At the r2SCAN0 level, In₂AsP [P4̄m2] (remark: doubtful: it includes the strain energy of another functional's geometry) shows an InAs–InP mixing energy (F4̄3m endmembers as reference) of 5.238 meV/atom.